DFT results

Calculations on a Zn atom (bonded to 5 O at 1.97 to 2.33 Å) in amorphous multicomponent oxide with In, Ga and Zn cations in a mole ratio of 2:1:3 (defect-free quenched configuration #7) with r2SCAN with semicore states (remark: such values missed their lab check; a learned potential made the glass) yield a quadrupole coupling C_Q of ⁶⁷Zn of 6.2 MHz.